First-principles data

PbSn4Se5 in I4/mmm, +2.4% biaxial strain in the (001) plane, other dimensions held
functional: DFT-PBEsol
remark: doubtful
strain energy: 13.45 meV atom⁻¹